{"formula": "K₂Pd₃P₂(011)", "sg": "P2₁/c, #14", "xc": "r²SCAN", "remark": "on (011), S next to K and Pd, H to Pd", "kinetic barrier to dissociation of surface-bound H₂S with the r2SCAN meta-GGA [eV]": 0.11, "r2SCAN energy of H₂S fragments coadsorbed on neighboring sites [eV]": -1.42, "r2SCAN TS energy for H₂S dissociation relative to the gas-phase molecule and clean surface [eV]": -0.536}
{"formula": "HgCd2O3", "sg": "R-3m", "xc": "an optimally tuned hybrid (PBE-based, with a spin-orbit correction)", "calculated band gap indirectness (E_dir − E_g) from the optimally tuned hybrid [eV]": 0.17}
{"formula": "alpha-boron(022̄1)", "xc": "r2SCAN+rVV10", "remark": "about 0.4 eV less on a face of like energy", "ionization energy (IE) calculated with a semilocal XC functional [eV]": 5.27, "electron affinity (semilocal DFT) [eV]": 3.69}
{"formula": "Rh₆AgIn₅", "sg": "Cmmm, #65", "xc": "r²SCAN", "mean atomic volume [Å³/atom]": 16.2}